First-principles data

crystal	space group	system	expt.	theory	remark	result
Al3SbAs2	P-3m1	P3m1 ordered phase, 33% dissimilar pairs	-	GGA-PBEsol	-	formation energy from the elements -0.15 eV/atom
TaMo2S3Se3	Cm	biaxial ε_∥ = +1.5%, (001) plane	-	r2SCAN+D3(BJ)	-	lattice constant a 12.81 Å; lattice parameter b 3.351 Å; lattice parameter c 9.798 Å; ρ_calc 6.494 g/cc; ⟨d_NN⟩ 2.463 Å; shortest Ta–neighbor distance in the first coordination shell 2.437 Å
Hf2NiSi2	C2/m	biaxial ε_∥ = -2.4%, (001) plane	-	GGA-PBEsol	-	density of states within about 0.2 eV of the Fermi energy 0.502 states/eV per atom; strain energy 18.10 meV/atom; avg. in-plane stress (+ = tension) -8.411 GPa
WPd7	Fm-3m	-	-	PET-OMat-S (machine-learned potential)	without LO-TO splitting	highest optical phonon frequency at Γ 218 1/cm
NaZnCdInS4	P1	-	-	GGA-PBEsol	doubtful: it relaxed to a cell whose proportions differ from the given one's by over 8%	calculated band gap 1.20 eV
strontium stannate	Imma	biaxial ε_∥ = +2%, (100) plane	-	mBJ	-	average electron effective mass 0.36 mₑ
Zr3Co3Zn2Hg	Amm2	Amm2 order with 50% unlike pairs	-	MACE-MPA-0 (machine-learned potential)	-	volume 16.3 Å³/atom
Na2BaMnP2O8	P-3m1	-	-	HLE16	-	average electron effective mass 2.75 mₑ
Sr2HfMoO6	Fm-3m	-	-	r2SCAN+rVV10	doubtful: it includes the strain energy of another functional's geometry	formation energy from the elements -3.19 eV/atom
CuSbAs2	I-42d	-	-	HSE	doubtful: it includes the strain energy of another functional's geometry	formation energy from the elements 0.02 eV/atom
SrAuAs	P-6m2	biaxial ε_∥ = -1.2%, (0001) plane	-	TM	-	density of states within about 0.2 eV of the Fermi energy 0.274 states/eV per atom; mean magnitude of the group velocity on the Fermi surface 4.034 10⁵ m/s; strain energy 4.556 meV/atom; avg. in-plane stress (+ = tension) -2.455 GPa
rhombohedral BFO	R3c	sheared by +3.6% between the [0001] and [11-20] axes	unstrained BiFeO3 (perovskite, R3c): ordered moment 3.7 μB (for Fe, neutron diffraction)	HSE	-	calculated direct gap E_g,dir 3.582 eV; maximum local spin moment 4.057 μB; strain energy 1.447 meV/atom; tangential stress 0.994 GPa